Computed values

At the r2SCAN0 level, AsSeI (P2$_{1}$/c, no. 14) shows a lattice parameter along the a axis of 9.231 Å, a lattice parameter b of 4.459 Å, a lattice parameter c of 13.086 Å and a lattice parameter β of 131.40 deg.
According to optB86b-vdW, CeB$_{6}$ (Pm$\bar{3}$m, no. 221) has a lattice parameter along the a axis of 4.112 Å. Experiment gives it a = 4.138 Å (cubic).